With r2SCAN meta-GGA, we obtain for rhombohedral BaIr2Zn (space group R3m) a DOS at the Fermi level (SOC included) of 0.62 per eV per atom. Calculations on monoclinic Li4TlSbO6 (space group C2/m) with r2SCAN+SOC yield a band gap E_g including spin-orbit coupling (r2SCAN) of 1.93 eV.